Computed values

WC predicts that NaAg2Bi3ZrS8 in C2/m, monoclinic (remark: doubtful: it includes the strain energy of another functional's geometry) has a mixing enthalpy with respect to R-3m Ag3Bi3ZrS8 and R-3m Na3Bi3ZrS8 of 6.951 meV/atom.